Calculated properties

compound & symmetry & functional & result \\
\hline
La4P3O4 & Amm2 & r²SCAN & oxygen 2p occupation number per atom 4.7; occupied O 2p band center relative to the Fermi level -3.57 eV \\
Sc$_2$Ru$_5$B$_2$Sb & P4/mbm & r²SCAN & scandium 3d occupation number per atom 1.7; occupied Sc 3d band center relative to the Fermi level -2.09 eV; ruthenium 4d occupation number per atom 7.4; occupied Ru 4d band center relative to the Fermi level -2.36 eV; boron 2p occupation number per atom 2.4; occupied B 2p band center relative to the Fermi level -3.83 eV \\
HfTiZnC & R3m & r²SCAN & carbon 2p occupation number per atom 3.4; occupied C 2p band center relative to the Fermi level -3.50 eV \\
Ca2MnPd3Ge4 & P-4m2 & r²SCAN & germanium 4p occupation number per atom 3.2; occupied Ge 4p band center relative to the Fermi level -3.03 eV \\
Sr$_2$Ga$_3$Al$_4$Ge & P$\bar{4}$m2 & r²SCAN & gallium 4s occupation number per atom 1.1; occupied Ga 4s band center relative to the Fermi level -6.84 eV; gallium 4p occupation number per atom 2.6; occupied Ga 4p band center relative to the Fermi level -3.07 eV; aluminum 3p occupation number per atom 2.1; occupied Al 3p band center relative to the Fermi level -3.80 eV \\
LaAu$_4$Si$_2$ & Cmmm & r²SCAN & silicon 3p occupation number per atom 3.0; occupied Si 3p band center relative to the Fermi level -4.17 eV \\
antiperovskite Sc$_3$InC & - & r²SCAN & carbon 2p occupation number per atom 3.5; occupied C 2p band center relative to the Fermi level -2.42 eV \\
TiMo$_3$Mn$_2$B$_4$ & Amm2 & r²SCAN & titanium 3d occupation number per atom 2.9; occupied Ti 3d band center relative to the Fermi level -2.40 eV; molybdenum 4d occupation number per atom 5.2; occupied Mo 4d band center relative to the Fermi level -3.30 eV; manganese 3d occupation number per atom 5.7; occupied Mn 3d band center relative to the Fermi level -2.46 eV \\
FeSiF6 & P-1, No. 2 & r2SCAN+U & iron 3d occupation number per atom 6.1; Fe 3d-band center vs. VBM (occupied states) -3.25 eV; silicon 3p occupation number per atom 0.6; Si 3p-band center vs. VBM (occupied states) -7.83 eV; fluorine 2p occupation number per atom 5.7; F 2p-band center vs. VBM (occupied states) -5.56 eV \\
Y4Pd15Sb & P4/mmm & r²SCAN & yttrium 4d occupation number per atom 2.0; occupied Y 4d band center relative to the Fermi level -2.79 eV; palladium 4d occupation number per atom 9.4; occupied Pd 4d band center relative to the Fermi level -2.67 eV; antimony 5s occupation number per atom 1.6; occupied Sb 5s band center relative to the Fermi level -9.90 eV \\
ordered LaGa$_{0.25}$Al$_{0.75}$ & Pmm2 & r²SCAN & gallium 4p occupation number per atom 2.3; occupied Ga 4p band center relative to the Fermi level -1.48 eV; aluminum 3p occupation number per atom 2.2; occupied Al 3p band center relative to the Fermi level -1.40 eV \\
ordered HgTe$_{0.8}$S$_{0.2}$ & R3m & r2SCAN+rVV10 & sulfur 3p occupation number per atom 5.0; occupied S 3p band center relative to the Fermi level -3.04 eV \\